{"compound": "6-atom Sn cluster on Si(100)-(2×1):H with one H on each dimer atom", "system": "most stable 3D or vertical isomer", "method": "r²SCAN+rVV10", "d_min(Sn-Sn) in the cluster [Å]": 2.86, "closest contact with a surface H atom [Å]": 3.00, "sum of the Bader charges of the cluster atoms [e]": 0.12, "net Hirshfeld spin moment of the cluster [μ_B]": 0.0, "adhesion energy relative to the free cluster frozen in its supported geometry (positive = bound) [eV]": 0.58}
{"compound": "a 4-atom Sn cluster on 4H-SiC(0001), with one H on each top Si atom", "system": "lowest heaped or upright form", "method": "r²SCAN+rVV10", "d_min(Sn-Sn) in the cluster [Å]": 2.82, "closest contact with a surface H atom [Å]": 3.19, "sum of the Bader charges of the cluster atoms [e]": 0.04, "net Hirshfeld spin moment of the cluster [μ_B]": 0.0, "adhesion energy relative to the free cluster frozen in its supported geometry (positive = bound) [eV]": 0.30}